Simulation summary

We ran r2SCAN meta-GGA on Ga₅AlP₄As₂ (#156) (under uniaxial strain of +2% in the [11-20] direction) and found that its wavenumber of the lowest-lying optical phonon at the Brillouin zone centre (negative if imaginary) is 44.57 cm^-1.